Compound & Symmetry & Method & Result \\
\hline
intermetallic LiMg$_{3}$Zn & Cmcm, orthorhombic & DFT (r2SCAN) & mean atomic volume 19 Å³ per atom \\
CaLaFeWO$_{6}$ & P1, triclinic & r²SCAN+U & elastic modulus c$_{11}$ 236 GPa; elastic modulus c$_{12}$ 143 GPa; elastic modulus c$_{13}$ 98.2 GPa; elastic modulus c$_{22}$ 225 GPa; elastic modulus c$_{23}$ 109 GPa; elastic modulus c$_{33}$ 217 GPa \\
tantalum niobium palladium boride TaNbPd$_{2}$B$_{2}$ & Amm2, orthorhombic & DFT (r2SCAN) & calculated band-gap energy (incl. SOC) 0.00 eV \\
potassium sodium zirconium telluride K$_{3}$NaZr$_{2}$Te$_{6}$ & C2/m, monoclinic & r²SCAN+rVV10 & per-atom electron population of the occupied K(3p) states 6.0; normalized first moment of the occupied K 3p projected density of states about the VBM -14.04 eV; per-atom electron population of the occupied Zr(4d) states 2.7; per-atom electron population of the occupied Te(5s) states 1.8; normalized first moment of the occupied Te 5s projected density of states about the VBM -10.35 eV; per-atom electron population of the occupied Te(5p) states 4.8 \\
rubidium terbium scandium selenide Rb$_{3}$TbSc$_{2}$Se$_{6}$ & C2/m, monoclinic & r²SCAN+rVV10 & formation energy -1.9 eV per atom \\
Li2SeO4 & R-3 & DFT (r2SCAN) & elastic modulus c$_{11}$ 77.7 GPa; elastic modulus c$_{12}$ 43.5 GPa; elastic modulus c$_{13}$ 28.9 GPa; elastic modulus c$_{33}$ 104 GPa; elastic modulus c$_{44}$ 19.1 GPa; elastic modulus c$_{14}$ 1.5 GPa \\
strontium manganese technetium oxide Sr$_{3}$Mn$_{2}$TcO$_{9}$ & P$\bar{3}$m1, trigonal & r²SCAN+U & magnetic polarization J 0.39 T; DOS spin polarization at E$_{F}$ -38 % \\
intermetallic Sc$_{2}$CoSn$_{2}$ & I4$_{1}$/amd, tetragonal & DFT (r2SCAN) & magnetic moment 0.2 Bohr magnetons per atom \\
potassium sodium beryllium bromide KNaBeBr$_{4}$ & P2$_{1}$/m, monoclinic & DFT (r2SCAN) & r2SCAN E$_{g}$ w/o SOC 5.17 eV \\
Mg3Pd4Al2 & P-3m1 & DFT (r2SCAN) & spectral reflectance R(λ) at 450 nm 31 %; spectral reflectance R(λ) at 550 nm 57 %; spectral reflectance R(λ) at 633 nm 73 %; spectral reflectance R(λ) at 650 nm 75 % \\
Na$_{3}$Gd(CO$_{3}$)$_{3}$ & Ama2, orthorhombic & DFT (r2SCAN) & electron effective mass m$_{n}$* (density of states) 38 m0; effective density of states for electrons at room temperature 5.9e+21 cm⁻³; energy distance to the next-lowest conduction band with the same spin orientation 0.00 eV; energy of the opposite-spin conduction band minimum above the CBM 1.09 eV; m$_{h}$* 3.3 m0; m$_{h}$* (DOS) 2.3 m0 \\
MnFe2 & Immm & DFT (r2SCAN) & formation energy 0.1 eV per atom \\
Ca2NiWO6 & C2/m & r²SCAN+U shifted to the HSE06 gap & static index of refraction (electronic only) 2.14; high-frequency dielectric constant 4.58; optical constant n at 589 nm 2.21; double refraction at long wavelengths 0.020; birefringence value (Δn) at λ = 589 nm 0.023; V-number 23 \\
CdHfTeO6 & P-31c & hybrid DFT (HSE06) & calculated direct gap E$_{g}$^dir 4.22 eV; calculated band-gap energy (incl. SOC) 3.94 eV; calculated E$_{g}$^dir (with SOC) 4.21 eV \\
calcium titanium tungsten oxide CaTi$_{2}$WO$_{8}$ & C2/m, monoclinic & r²SCAN shifted to the HSE06 gap & index of refraction at 589 nm along a principal axis tilted 25° from a 2.29; refractive index along the b axis at 589 nm 2.37; index of refraction at 589 nm for light polarized 30° from the c-axis 2.41 \\
ZrSb4O12 & I4/mmm & DFT (r2SCAN) & r2SCAN E$_{g}$ w/o SOC 2.01 eV \\
intermetallic YSc$_{2}$Ni & Immm, orthorhombic & DFT (r2SCAN) & average Bader volume per Y atom 19.6 Å3; average Bader volume per Sc atom 17.2 Å3; average Bader volume per Ni atom 30.2 Å3 \\
ruthenium vanadium chloride RuVCl$_{6}$ & P31m, trigonal & r²SCAN+U+rVV10 & N$_{v}$ at room temperature 1.8e+20 cm⁻³; energy separation to the next valence band of the same spin 0.76 eV; absolute energy difference between the majority- and minority-spin VBMs 0.56 eV \\
potassium plutonium zirconium selenide K$_{3}$Pu$_{2}$ZrSe$_{6}$ & C2/m, monoclinic & r²SCAN+rVV10 & magnetic polarization J 0.37 T; DOS spin polarization at E$_{F}$ 100 % \\
thallium bismuth tin telluride Tl$_{3}$BiSn$_{2}$Te$_{6}$ & C2/m, monoclinic & r²SCAN+rVV10 & main component V$_{zz}$ of the EFG tensor at Bi -1.98 ×10²¹ V/m²; η$_{Q}$(Bi) 0.72; magnitude of C$_{Q}$(Bi) 20.2 MHz; max. NQR freq. (Bi) 3.21 MHz; main component V$_{zz}$ of the EFG tensor at Sn 1.37 ×10²¹ V/m²; η$_{Q}$(Sn) 0.64 \\
palladium silver fluoride PdAg$_{2}$F & P$\bar{6}$m2, hexagonal & DFT (r2SCAN) & g(E$_{F}$) 0.29 per eV per atom \\
intermetallic Sr$_{3}$Pt$_{4}$Al$_{4}$ & I$\bar{4}$3m, cubic & DFT (r2SCAN) & per-atom electron population of the occupied Pt(5d) states 9.3; barycentre of the filled part of the Pt 5d band referenced to the Fermi energy -3.35 eV; per-atom electron population of the occupied Al(3p) states 2.3; barycentre of the filled part of the Al 3p band referenced to the Fermi energy -3.28 eV \\
cesium barium neptunium oxide CsBaNpO$_{4}$ & I4mm, tetragonal & r²SCAN+U & mean atomic volume 20 Å³ per atom \\
lanthanum iridium gallium germanide La$_{2}$Ir$_{4}$Ga$_{3}$Ge & P$\bar{4}$m2, tetragonal & DFT (r2SCAN) & per-atom electron population of the occupied Ga(4s) states 1.1; barycentre of the filled part of the Ga 4s band referenced to the Fermi energy -7.10 eV; per-atom electron population of the occupied Ga(4p) states 2.1; barycentre of the filled part of the Ga 4p band referenced to the Fermi energy -3.38 eV; per-atom electron population of the occupied Ge(4s) states 1.4; barycentre of the filled part of the Ge 4s band referenced to the Fermi energy -9.20 eV \\